Task: estimate the HSE06 result for rhombohedral B3GaAlSb5 (#160).
Answer: cell volume per atom 22.1 A^3/atom

Task: estimate the PBEsol result for BaCd2O3 (P-3m1).
Answer: cell volume per atom 15.2 A^3/atom

Q: What does GFN1-xTB (tight binding) give for monoclinic ZrS3 (#11) (under biaxial strain of -1.2% in the (001) plane) (remark: doubtful: it relaxed to a cell whose proportions differ from the given one's by over 8%)?
A: The cell volume per atom is 18.7 A^3/atom.

Task: estimate the HISS result for monoclinic K2ZnSnSeTe3 (#8).
Answer: cell volume per atom 35.2 A^3/atom